Calculated properties

an O vacancy with added H near the interface of amorphous Al2O3 on amorphous InGaZnO4, 2.5 Å into the amorphous InGaZnO4 from interface 2 | HISS (remark: one site in one model; the defect moves or rebonds away from this site; a lower state of another sort isn't counted; a lower structure may be missing; the passivant doesn't stay bonded at the defect; includes a wider rearrangement of the stack; not checked against measurements) | passivation reaction energy referenced to H2 molecules, with the Fermi level at mid-gap of amorphous InGaZnO4 (negative = exothermic) -1.52 eV
SiH3CH3 adsorbed on Si-terminated PtSi(011) (axes b < a < c) precovered with 3.8 CH3 per nm², surface cell area 1.58 nm² | RPBE//rev-vdW-DF2 (remark: the same calculation in rev-vdW-DF2 missed its lab check on clean surfaces) | ΔE_ads (negative for stable adsorption) 0.21 eV | adsorption energy difference from the bare surface (positive if weaker) 0.05 eV